First-principles data

1. Cu<sub>3</sub>Li (space group Pm-3m), (111) slab: DFT-r2SCAN specific surface energy 1.21 J/m2
2. AsInTeZn (space group R3m), (01-18) slab: r2SCAN+rVV10 specific surface energy 0.58 J/m2